compound  symmetry  system  method  remark  result
tetragonal Rb2CaMgAs2  P-4m2, tetragonal  -  DFT-PBEsol  doubtful  mean electronic dielectric constant ε_∞ 6.577; Tr(κ_L)/3 at room temperature 1.487 W/mK; lattice contribution to the thermal conductivity normal to the c axis at room temperature 1.757 W/mK; κ_ph ∥ c at room temperature 0.946 W/mK; isotopically pure lattice thermal conductivity κ_pure at room temperature, averaged over x, y and z 1.500 W/mK; isotropically averaged refractive index n(λ → ∞) 2.564
cubic Ba2TiPbO6  Fm-3m, cubic  -  DFT (LDA)  -  mean electronic dielectric constant ε_∞ 6.112; isotropically averaged refractive index n(λ → ∞) 2.472; double refraction (n_e − n_o) 0.000
Mg2LiCuV2O8  Amm2  -  r²SCAN+D3(BJ)-ATM  -  mean electronic dielectric constant ε_∞ 4.442; isotropically averaged refractive index n(λ → ∞) 2.108
tetragonal AuBSe2  I-42d, tetragonal  -  DFT-PBEsol  doubtful  mean electronic dielectric constant ε_∞ 13.29; isotropically averaged refractive index n(λ → ∞) 3.645
strontium dicarbide-II  C2/c, monoclinic  -  DFT (r2SCAN)  -  mean electronic dielectric constant ε_∞ 3.360; isotropically averaged refractive index n(λ → ∞) 1.833
monoclinic Cd3PBrI2  Pm, monoclinic  same cell size and shape as Cd3PClI2  DFT-PBEsol  doubtful  mean electronic dielectric constant ε_∞ 5.575; isotropically averaged refractive index n(λ → ∞) 2.361
orthorhombic RbKAuAs  Ama2, orthorhombic  -  DFT-PBEsol  doubtful  mean electronic dielectric constant ε_∞ 7.293; isotropically averaged refractive index n(λ → ∞) 2.701
rhombohedral ordered K0.5Na0.5PbBr3  R3, rhombohedral  -  DFT-PBEsol  -  mean electronic dielectric constant ε_∞ 4.253; isotropically averaged refractive index n(λ → ∞) 2.062; double refraction (n_e − n_o) 0.016